First-principles data

Task: estimate the binary-encounter-Bethe (BEB) theory on Hartree-Fock orbitals with an ωB97M-V threshold result for gaseous ZrI2 (name: zirconium diiodide) (remark: not checked against measurements; Hartree-Fock's electronic state may differ from DFT's).
Answer: electron-impact TICS at 50 eV 15.6 Å², electron-impact TICS at 70 eV 15.3 Å², electron-impact TICS at 100 eV 13.9 Å², electron-impact TICS at 200 eV 10.2 Å², electron-impact TICS at 500 eV 5.61 Å² and electron-impact TICS at 1000 eV 3.31 Å²

Task: estimate the binary-encounter-Bethe (BEB) theory on Hartree-Fock orbitals with an ωB97M-V threshold result for gaseous Ir(C2H4)(CO) (name: carbonyl(ethylene)iridium) (remark: not checked against measurements; Hartree-Fock's electronic state may differ from DFT's).
Answer: electron-impact TICS at 50 eV 13.3 Å², electron-impact TICS at 70 eV 14.1 Å², electron-impact TICS at 100 eV 13.8 Å², electron-impact TICS at 200 eV 11.2 Å², electron-impact TICS at 500 eV 6.70 Å² and electron-impact TICS at 1000 eV 4.10 Å²

Task: estimate the binary-encounter-Bethe (BEB) theory on Hartree-Fock orbitals with an ωB97M-V threshold result for gaseous GeMe2Br (name: bromodimethylgermanium) (remark: not checked against measurements).
Answer: electron-impact TICS at 50 eV 13.1 Å², electron-impact TICS at 70 eV 13.4 Å², electron-impact TICS at 100 eV 12.6 Å², electron-impact TICS at 200 eV 9.56 Å², electron-impact TICS at 500 eV 5.40 Å² and electron-impact TICS at 1000 eV 3.22 Å²

Q: What does binary-encounter-Bethe (BEB) theory on Hartree-Fock orbitals with an ωB97M-V threshold give for gaseous AlH(PH3) (name: hydrido(phosphine)aluminium) (remark: not checked against measurements)?
A: The electron-impact TICS at 50 eV is 9.77 Å², the electron-impact TICS at 70 eV is 9.39 Å², the electron-impact TICS at 100 eV is 8.43 Å², the electron-impact TICS at 200 eV is 5.98 Å², the electron-impact TICS at 500 eV is 3.22 Å² and the electron-impact TICS at 1000 eV is 1.89 Å².